Computed values

LaMn2SiGeC in P4mm
functional: HISS
electronic density of states near the Fermi level (within about 0.2 eV): 0.263 states/eV per atom
near-E_F spin polarization: 46.31 %
highest spin magnetic moment among all atomic sites: 3.728 Bohr magnetons

LuSnO in P4/nmm
functional: SCAN+rVV10
electronic density of states near the Fermi level (within about 0.2 eV): 0.185 states/eV per atom

Co4Pt3Mn2 in C2/m, -3.6% (001) biaxial strain, out-of-plane dimension fixed
functional: r2SCAN meta-GGA
electronic density of states near the Fermi level (within about 0.2 eV): 0.621 states/eV per atom
near-E_F spin polarization: -45.64 %
highest spin magnetic moment among all atomic sites: 3.665 Bohr magnetons

PdAl2 in Fm-3m, at p = 4 GPa
functional: DFT-LDA
electronic density of states near the Fermi level (within about 0.2 eV): 0.373 states/eV per atom
mean Fermi velocity ⟨v_F⟩: 10.72 10⁵ m/s